compound & functional & remark & electron barrier [eV] & hole barrier [eV] & measured \\
\hline
Fm-3m Pt(100) on F-43m AlSb(100) & r2SCAN+rVV10 with HSE06 band edges & this method failed a lab check: a barrier's change between two metals on one substrate & 1.33 & 0.227 & Pt on AlSb: Schottky barrier for holes = 0.58 eV (p-type) \\
Fm-3m K2Te (111) covered by Fm-3m Cu (111) & r2SCAN+rVV10 with HSE06 band edges & this method failed a lab check: a barrier's change between two metals on one substrate & 0.393 & 2.39 & - \\
film of CoSi on BeTe (110) & r2SCAN with HSE06 band edges & this method failed a lab check: a barrier's change between two contacts on one III–V crystal; this method failed a lab check: a barrier's change between two nitrides or other such compounds on Si or Ge & 1.70 & 0.709 & - \\
TaC (100)/single-layer MoSe2 junction & r2SCAN+rVV10 with HSE06 band edges & this method failed a lab check: a barrier's change between two contacts, against spectra & 0.309 & 1.50 & - \\